Simulation summary

Formula	Symmetry	System	Functional	Remark	Result
non-crystalline Si₃N₄ with 4.3 surface NH₂ and 4.3 surface NH per square nanometer	-	reaction N-[C4H8O]* + Mo(NtBu)2(NMe2)2 → N-Mo(NtBu)2(NMe2)* + [C4H8O]NMe2* (Mo(NtBu)2(NMe2)2 = bis(tert-butylimido)bis(dimethylamido)molybdenum) at a full inhibitor layer of butanal (bound by butanal → C4H8O*; 0.9 per nm²), 1.16 nm² cell, gas at 10 Pa	transition-state theory on rev-vdW-DF2//r²SCAN+rVV10	not checked against measurements; crowded by its periodic images; from a constrained structure, not a true saddle; its edge-sharing tetrahedra may be unusually reactive; one patch of a glass that a learned potential made; the slab has a lower form; with estimated vibrations	log10 of the rate constant of the reaction from the adsorbed state in s⁻¹ (250 °C) -38.5
clean TiN(100)	-	Mo(C6H6)2 adsorbed, 1.16 nm² cell, gas at 10 Pa	transition-state theory on rev-vdW-DF2//r²SCAN+rVV10	not checked against measurements; a structure isn't fully relaxed	log10 of the equilibrium fractional coverage by the intact molecule, ignoring reactions (250 °C) -5.9
gas-phase ion-pair formation e⁻ + OtBu → Me2CO⁺ + CH3⁻ + e⁻	-	parent molecule: tert-butoxyl radical	PBE0-D3(BJ)//ωB97X-D3(BJ)	not checked against measurements	thermochemical threshold energy at 0 K 9.68 eV
the reactant complex of the gas-phase ligand exchange TiCpCl3 + BH3 → TiHCpCl2 + BH2Cl	-	singlet	PW6B95-D3(BJ)//ωB97X-D3(BJ)	not checked against measurements	enthalpy at 298 K relative to the separated reactants -31.5 kJ/mol
an isolated pair of neutral Mo and Pt atoms	-	lowest electronic state found, positive if the Pt end is positive	scalar-relativistic r²SCAN	-	dipole moment (0.8 Å apart) -3.97 D; dipole moment (0.9 Å apart) -3.92 D; dipole moment (1 Å apart) -4.11 D; dipole moment (1.1 Å apart) -4.29 D; dipole moment (1.2 Å apart) -0.87 D; dipole moment (1.3 Å apart) -1.10 D
Cl-covered Si(111)	-	reaction H2(g) + Cl* → H* + HCl(g) (exchange with a surface group; the two bonds swap partners) at a surface Si atom, 1.15 nm² cell	rev-vdW-DF2//r²SCAN+rVV10	not checked against measurements; a higher saddle may lie on the way	activation barrier (from the adsorbed state) 2.19 eV; transition-state energy (relative to the separated reactants) 2.16 eV; reverse barrier (from the adsorbed products) 1.58 eV
reaction GeCl₂(PH₃)(g) → GeCl₂(g) + PH₃(g)	-	-	B2GP-PLYP-D3(BJ)//ωB97X-D3(BJ)	not checked against measurements	bond dissociation energy at 0 K 0.44 eV
orthorhombic Ni₅Al₃	Cmmm	0.2 at.% excess Al, with the a axis shorter than b	r²SCAN + dilute-defect thermodynamics	this method missed its lab check on diffusion in compounds; a lower path may exist	effective activation energy at 300 °C of diffusion by the Al antisite-vacancy pair, formation plus migration (along b) 3.20 eV; effective activation energy at 300 °C of diffusion by the divacancy, formation plus migration (along b) 3.99 eV; effective activation energy at 300 °C of diffusion by the Al interstitial, formation plus migration (along b) 5.32 eV